## Nd2AlGe6 in C2/m, (110)-oriented surface, terminated by 2 Ge over 2 Ge and, on the other side, terminated by Ge over Nd
r2SCAN meta-GGA results
average surface formation energy: 0.93 J m⁻²
mean surface stress (fxx + fyy)/2 (tension positive): 1.2 N/m

## DyZn5 in P6/mmm, (10-11)-oriented surface, terminated by Zn over Zn and DyZn2 and, on the other side, terminated by Zn over DyZn2
r2SCAN meta-GGA results
average surface formation energy: 1.41 J m⁻²
mean surface stress (fxx + fyy)/2 (tension positive): 1.5 N/m

## YCu7O12 in Im-3, (211) surface, ending in O over YCu (out of YCu3), O, O and O and, on the other side, ending in O over 2 Cu (out of YCu3) and O
r2SCAN meta-GGA results
average surface formation energy: 1.40 J m⁻²
mean surface stress (fxx + fyy)/2 (tension positive): 0.7 N/m

## BaV8O16 in P-1, (001) surface, ending in half a plane of O over Ba and, on the other side, ending in half a plane of O over 2 V
r2SCAN meta-GGA results
average surface formation energy: 0.99 J m⁻²
mean surface stress (fxx + fyy)/2 (tension positive): -0.7 N/m

## NiSi64 in P-43m, (111)-oriented surface, terminated by 16 Si over 16 Si, 16 Si, 16 Si and Ni and, on the other side, terminated by Ni over 16 Si
r2SCAN meta-GGA results
average surface formation energy: 1.65 J m⁻²
mean surface stress (fxx + fyy)/2 (tension positive): 0.2 N/m

## V3S in I-42m, (101) surface, ending in half a plane of S over V
r2SCAN meta-GGA results
average surface formation energy: 2.08 J m⁻²
mean surface stress (fxx + fyy)/2 (tension positive): 3.1 N/m

## LaPdTl in P-62m, (10-10) surface, ending in LaPdTl over Tl and, on the other side, ending in Tl over Pd
r2SCAN meta-GGA results
average surface formation energy: 1.03 J m⁻²
mean surface stress (fxx + fyy)/2 (tension positive): 1.0 N/m

## HoFe4Al8 in I4/mmm, (100) surface, ending in HoAl4 over Al and, on the other side, ending in Al over Al and 4 Fe
r2SCAN meta-GGA results
average surface formation energy: 1.66 J m⁻²
mean surface stress (fxx + fyy)/2 (tension positive): 1.3 N/m

## melilite-type Sr2ZnGe2O7, (110)-oriented surface, terminated by Sr over 2 O and, on the other side, terminated by GeO over 2 O
r2SCAN meta-GGA results
average surface formation energy: 1.07 J m⁻²
occupied surface-state energy relative to the VBM: 0.24 eV
energy separation of unfilled surface states below the conduction-band bottom: 0.37 eV
mean surface stress (fxx + fyy)/2 (tension positive): -0.3 N/m

## full-Heusler Co2ZrSn, (111)-oriented surface, terminated by Zr over Co and, on the other side, terminated by Co over Sn
r2SCAN meta-GGA results
average surface formation energy: 2.20 J m⁻²
mean surface stress (fxx + fyy)/2 (tension positive): 1.3 N/m

## HgInAsSe in R3m, (10-11)-oriented surface, terminated by Se over In and, on the other side, terminated by Hg over As
r2SCAN+rVV10 results
average surface formation energy: 0.59 J m⁻²
mean surface stress (fxx + fyy)/2 (tension positive): 0.1 N/m

## W3TeO12 in P1, (010)-oriented surface, terminated by O over 2 O and, on the other side, terminated by O over TeO2
r2SCAN meta-GGA results
average surface formation energy: 1.42 J m⁻²
mean surface stress (fxx + fyy)/2 (tension positive): -1.3 N/m

## Y5Cu3 in P4/mmm, (001)-oriented surface, terminated by Y over Cu and Y
r2SCAN meta-GGA results
average surface formation energy: 0.90 J m⁻²
mean surface stress (fxx + fyy)/2 (tension positive): 0.4 N/m

## P2Te2O9 in Cc, (111)-oriented surface, terminated by a half layer of O over a half layer of O and O and, on the other side, terminated by a half layer of O over a half layer of O and Te
r2SCAN meta-GGA results
average surface formation energy: 0.59 J m⁻²
mean surface stress (fxx + fyy)/2 (tension positive): 0.0 N/m

## Heusler Ni2VAl, (100)-oriented surface, terminated by VAl over 2 Ni and, on the other side, terminated by 2 Ni over VAl
r2SCAN meta-GGA results
average surface formation energy: 2.70 J m⁻²
mean surface stress (fxx + fyy)/2 (tension positive): 3.4 N/m

## LaNi2In in Pmma, (101)-oriented surface, terminated by La over Ni and, on the other side, terminated by Ni over In
r2SCAN meta-GGA results
average surface formation energy: 1.16 J m⁻²
mean surface stress (fxx + fyy)/2 (tension positive): 1.3 N/m

## HfCuSi2 in P4/nmm, (001) surface, ending in 2 Cu over Si and, on the other side, ending in Si over Hf
r2SCAN meta-GGA results
average surface formation energy: 2.07 J m⁻²
mean surface stress (fxx + fyy)/2 (tension positive): 1.1 N/m

## Rh8Zn5B4 in Cmmm, (130)-oriented surface, terminated by Zn over Rh and, on the other side, terminated by Zn over B
r2SCAN meta-GGA results
average surface formation energy: 1.88 J m⁻²
mean surface stress (fxx + fyy)/2 (tension positive): 1.5 N/m

## La3Pt3Bi4 in I-43d, (211) surface, ending in Pt over Bi and, on the other side, ending in 2 Bi over Pt
r2SCAN+rVV10 results
average surface formation energy: 1.03 J m⁻²
mean surface stress (fxx + fyy)/2 (tension positive): 0.5 N/m

## Ni3Pt5 in P4/mmm, (100)-oriented surface, terminated by Ni2Pt2 over NiPt3 and, on the other side, terminated by NiPt3 over Ni2Pt2
r2SCAN meta-GGA results
average surface formation energy: 2.18 J m⁻²
mean surface stress (fxx + fyy)/2 (tension positive): 1.2 N/m

## ordered Sr0.25Ca0.75Al2 in R3m, (01-12)-oriented surface, terminated by SrCa over 2 Al and, on the other side, terminated by 6 Al over 2 Ca
r2SCAN meta-GGA results
average surface formation energy: 0.99 J m⁻²
mean surface stress (fxx + fyy)/2 (tension positive): 1.3 N/m

## uranium oxytetrafluoride in R3m, (10-10)-oriented surface, terminated by O over a half layer of F and U and, on the other side, terminated by a half layer of F over 2 O
r2SCAN meta-GGA results
average surface formation energy: 0.22 J m⁻²
occupied surface-state energy relative to the VBM: 0.74 eV
energy separation of unfilled surface states below the conduction-band bottom: 0.13 eV
mean surface stress (fxx + fyy)/2 (tension positive): 0.5 N/m

## full-Heusler Co2MnSb, (100)-oriented surface, terminated by MnSb over 2 Co and, on the other side, terminated by 2 Co over MnSb
r2SCAN meta-GGA results
average surface formation energy: 1.97 J m⁻²
mean surface stress (fxx + fyy)/2 (tension positive): 2.4 N/m

## cubic niobium-tin, (110)-oriented surface, terminated by Sn over Nb and, on the other side, terminated by Nb over Nb and Nb
r2SCAN meta-GGA results
average surface formation energy: 2.11 J m⁻²
mean surface stress (fxx + fyy)/2 (tension positive): 3.2 N/m